Calculated properties

With PBEsol, we obtain for rhombohedral Hf2GaN [R3m] (external pressure of 2.5 GPa) a resistivity–mean free path product in the basal plane of 13.78 10⁻¹⁶ Ω m² and a ρλ product along [001] of 23.00 10⁻¹⁶ Ω m².